With r²SCAN, we obtain for Au6ScSi2 (No. 123) a mean Sc Bader volume of 12.2 Å3, a mean Au Bader volume of 19.7 Å3 and a mean Si Bader volume of 13.8 Å3. Calculations on AcAg2F8Hg (No. 2) with r²SCAN yield a formation energy of -2.4 eV atom⁻¹. Calculations on ordered Zr2.5Ti0.5In2 (No. 123) with r²SCAN yield a ħω_p of 3.95 eV, a r.m.s. Fermi speed of 3.90 ×10⁵ m/s, a product of electrical resistivity ρ and carrier mean free path λ of 13.5 ×10⁻¹⁶ Ω m², a smallest intraband plasma frequency of 2.22 eV, a maximum plasma energy ħω_p of 4.58 eV and a resistivity–mean free path product along the best axis of 10.4 ×10⁻¹⁶ Ω m². With r²SCAN, we obtain for Nb3CoAl3Si2 (P-62m) a NN Co–Al separation of 2.38 angstrom, a NN Al–Si separation of 2.53 angstrom and a NN Nb–Si separation of 2.66 angstrom.